Computed values

compound	symmetry	functional	shear modulus [GPa]	Young's modulus [GPa]	Poisson ratio	density [g/cm³]	hydrostatic bulk modulus [GPa]	universal anisotropy index
orthorhombic Cu5Ge2	Cmcm, No. 63	r²SCAN	25.5	71.7	0.41	8.29	125	1.9